{"formula": "La2Cl3I3", "sg": "P-6", "xc": "SG4", "calculated band gap [eV]": 2.72}
{"formula": "Mo3Al5", "sg": "Cmmm", "xc": "r2SCAN meta-GGA", "calculated band gap [eV]": 0.00}
{"formula": "NiSe", "sg": "Fm-3m", "xc": "SCAN+rVV10", "calculated band gap [eV]": 0.00}
{"formula": "C4Te6", "sg": "P2_1/c", "xc": "HSE06+D3(BJ)", "calculated band gap [eV]": 0.96}
{"formula": "Sr2Ca4TeSe5", "sg": "C2", "case": "sheared by +3.38% between the [100] and [010] axes", "xc": "GW (G₀W₀@r²SCAN)", "calculated band gap [eV]": 3.59}
{"formula": "W2MoS5Se", "sg": "Cm", "xc": "DFT-LDA", "calculated band gap [eV]": 0.89}
{"formula": "Pb5CdS5Se", "sg": "P3m1", "xc": "HSE06 hybrid DFT", "calculated band gap [eV]": 0.97}
{"formula": "In2Si2S3O3", "sg": "P1", "xc": "r2SCAN meta-GGA", "calculated band gap [eV]": 2.01}
{"formula": "InGa2BP4", "sg": "Pm", "xc": "HSE06 hybrid DFT", "calculated band gap [eV]": 1.19}
{"formula": "MgCdZnS3", "sg": "Imm2", "xc": "HSE06 hybrid DFT", "calculated band gap [eV]": 3.09}
{"formula": "B19 MoRh", "sg": "Pmma", "case": "+2.4% uniaxial strain along [010]", "expt.": "unstrained MoRh (phase not stated): band gap 0 eV (a metal, no gap)", "xc": "WC", "calculated band gap [eV]": 0.00}
{"formula": "GaBP2", "sg": "R3m", "xc": "HSE06 hybrid DFT", "calculated band gap [eV]": 1.18}
{"formula": "TaAgAl", "sg": "I4mm", "case": "using the TaPtAl cell parameters", "xc": "WC", "calculated band gap [eV]": 0.00}
{"formula": "Sc2CuAgSn2S6", "sg": "Cm", "xc": "DFT-LDA", "calculated band gap [eV]": 0.87}
{"formula": "Ba2Cd4P2SbAs", "sg": "I4mm", "case": "using the Ba2Ca4P2SbAs cell parameters", "xc": "r2SCAN meta-GGA", "calculated band gap [eV]": 0.00}
{"formula": "BaPb4SnS6", "sg": "C2/m", "xc": "HSE06 hybrid DFT", "calculated band gap [eV]": 1.33}
{"formula": "BaAuInGa2", "sg": "Imm2", "xc": "GGA-PBEsol", "calculated band gap [eV]": 0.00}
{"formula": "V2MoO8", "sg": "Cmm2", "case": "ε_[100] = +1%, uniaxial", "xc": "DD-r²SCANH", "calculated band gap [eV]": 2.57}
{"formula": "Ca2HgO2Cl2", "sg": "C2/m", "xc": "evGW@r²SCAN", "calculated band gap [eV]": 6.55}
{"formula": "HfSn3S4Se4", "sg": "P3m1", "xc": "DD-r²SCANH", "calculated band gap [eV]": 1.28}
{"formula": "Ag2CuZn", "sg": "P4mm", "xc": "OFR2", "calculated band gap [eV]": 0.00}
{"formula": "CaMgAu2", "sg": "P4/mmm", "xc": "AM05", "calculated band gap [eV]": 0.00}
{"formula": "Ba2BO3Br", "sg": "P-3m1", "xc": "optB88-vdW", "calculated band gap [eV]": 3.35}
{"formula": "Sc4GaN5", "sg": "Immm", "xc": "HISS", "calculated band gap [eV]": 2.07}